{"compound": "LaAu2Cd2", "space_group": "I4/mmm", "method": "GAM", "ΔH_f [eV per atom]": -0.29}
{"compound": "Y2Zr6SO", "space_group": "Fm-3m", "method": "DFT-HSE06", "remark": "doubtful: it includes the strain energy of another functional's geometry", "ΔH_f [eV per atom]": -0.92}
{"compound": "Mg2CuGaSe4", "space_group": "Aem2", "method": "PET-MAD-S 1.6 (machine-learned potential)", "ΔH_f [eV per atom]": -0.99}
{"compound": "K2Ca2SbBi", "space_group": "P4mm", "method": "DFT-r2SCAN", "ΔH_f [eV per atom]": -0.93}
{"compound": "RbTlZn2P2", "space_group": "P-3m1", "method": "DFT (LDA)", "remark": "doubtful: it includes the strain energy of another functional's geometry", "ΔH_f [eV per atom]": -0.24}
{"compound": "V2Cu3Ni3", "space_group": "Pmmm", "method": "DFT-PBEsol", "ΔH_f [eV per atom]": 0.09}
{"compound": "Zr6SiSb2", "space_group": "P-62m", "method": "DFT-HSE06", "ΔH_f [eV per atom]": -0.87}
{"compound": "KNiAu3C6N6", "space_group": "P312", "method": "DFT-r2SCAN", "remark": "doubtful", "ΔH_f [eV per atom]": 0.08}